Computed values

LiFeP (P4/nmm) / r2SCAN / crystallographic density Dx: 3.71 g/cc / energy relative to competing phases: -38 meV per atom / E_coh: 3.81 eV atom⁻¹ / N(EF): 0.11 per eV per atom
tetragonal SrSnO3 (I4/mcm) / r2SCAN / crystallographic density Dx: 6.38 g/cc / energy relative to competing phases: 7 meV per atom / E_coh: 5.19 eV atom⁻¹; vs measured: SrSnO3 (perovskite, Pnma): density = 6.434 g/cm³ (from unit-cell volume)